r2SCAN+rVV10 gives C5H4N2O5Pb (P21/c) an effective hole mass along a direction 2° from the a axis of 2.7 m_0, an effective hole mass along a direction tilted 2° from the normal to the a–b plane of 14 m_0 and a hole effective mass along [010] of 16 m_0.

r2SCAN gives orthorhombic barium disilicide (Pnma) an electron m* (∥ c) of 0.47 m_0, an electron m* (∥ b) of 0.54 m_0 and an electron mass parallel to the a-axis of 1.1 m_0.

r2SCAN predicts that TiPtAuAl (F-43m) has an avg. Bader charge (Ti) of 1.57 e, an avg. Bader charge (Pt) of -1.94 e, an avg. Bader charge (Au) of -1.44 e and an avg. Bader charge (Al) of 1.81 e.

r2SCAN+U gives Pu2BrCl4 (R-3m) a Pu 6d electron count per atom (filled states) of 1.2, a Pu 5f electron count per atom (filled states) of 5.6, a Pu 5f-band center vs. E_F (occupied states) of -1.38 eV, a Br 4p electron count per atom (filled states) of 5.3, a Br 4p-band center vs. E_F (occupied states) of -3.59 eV and a Cl 3p electron count per atom (filled states) of 5.4.

r2SCAN predicts that Ac3ScP2N6 (P-3m1) has a Pugh's ductility index (B/G) of 1.73, a longitudinal acoustic velocity of 5.51 km s⁻¹, a transverse sound velocity of 3.15 km s⁻¹, an average sound velocity of 3.50 km s⁻¹, a Debye temperature θ_D of 415 K and a κ_L,min of 1.0 W m-1 K-1.

r2SCAN+U predicts that Ag4Mn3O8 (R32) has a V/N of 11.8 Å^3/atom.

r2SCAN gives NpSi (Cmcm) a compression modulus of 73 GPa.

r2SCAN gives BaSr(SO3)2 (C2/c) an energy above the ground-state hull of 121 meV/atom, an atomization energy per atom of 5.00 eV/atom and a volumetric mass density of 4.02 g/cm3.

r2SCAN gives LaPd2GeP (I4mm) a position of the reflectivity dip of 690 nm and a R at the reflectance dip of 42 %.

r2SCAN gives HfTiZnIn (P4mm) (remark: metallic, and in good metals electrons carry most of the heat) an electronic heat conductivity λ_e at 300 K by the Wiedemann–Franz–Lorenz law of 15 W m-1 K-1, a Pugh's ductility index (B/G) of 1.78, a longitudinal acoustic velocity of 4.52 km s⁻¹, a transverse sound velocity of 2.56 km s⁻¹, an average sound velocity of 2.85 km s⁻¹, a Debye temperature θ_D of 321 K and a κ_L,min of 0.77 W m-1 K-1.

r2SCAN predicts that HfPd2Si2 (I4/mmm) has a DOS(E_F) of 0.42 per eV per atom.

r2SCAN+rVV10 gives CuSn(NH3)2(OH)6 (P-1) an energy above the ground-state hull of 17 meV/atom, an atomization energy per atom of 3.76 eV/atom, a volumetric mass density of 3.18 g/cm3 and a ΔE_f with SOC of -0.924 eV/atom.

r2SCAN gives PtAuGe3 (C2/m) a shortest Pt–Ge distance of 2.46 angstrom and a shortest Au–Ge distance of 2.56 angstrom.

r2SCAN predicts that Sc3ZnC (Pm-3m) has a shortest Sc–C distance of 2.25 angstrom and a shortest Sc–Zn distance of 3.18 angstrom.

r2SCAN predicts that Sr3AgSbO6 (R-3c) has an energy separation between the two highest valence bands of 0.00 eV.

r2SCAN predicts that ScMgZr4 (P21/m) has a Sc 3d electron count per atom (filled states) of 1.8, a Sc 3d-band center vs. E_F (occupied states) of -1.19 eV, a Zr 4d electron count per atom (filled states) of 3.2 and a Zr 4d-band center vs. E_F (occupied states) of -1.29 eV.

r2SCAN gives Sc2MnPd9 (P4/mmm) a DOS(E_F) of 0.77 per eV per atom.

r2SCAN gives Nb3Fe8Ir (R3m) a niobium 4d density of states at the Fermi energy per eV per niobium atom of 1.38, an iron 3d density of states at the Fermi energy per eV per iron atom of 0.67 and an iridium 5d density of states at the Fermi energy per eV per iridium atom of 0.68.

r2SCAN predicts that CaMgSi2 (Pnma) has a V/N of 21.0 Å^3/atom.

r2SCAN+rVV10 gives GaUBr6 (C2/m) an avg. Bader charge (Ga) of 0.76 e, an avg. Bader charge (U) of 2.24 e and an avg. Bader charge (Br) of -0.50 e.

HSE06 gives Mn4SnO8 (C2/m) a calculated minimum direct energy gap of 3.04 eV and a calculated band gap with SOC of 3.04 eV.

r2SCAN gives CeZr2N4 (R-3m) a calculated minimum direct energy gap of 1.19 eV.

r2SCAN+rVV10 gives Ba2BiAs (Cmcm) an optical reflectivity R at 450 nm of 40 %, an optical reflectivity R at 550 nm of 35 %, an optical reflectivity R at 633 nm of 34 % and an optical reflectivity R at 650 nm of 33 %.

HSE06 gives Li6PuO6 (R-3m) a calculated minimum direct energy gap of 2.94 eV.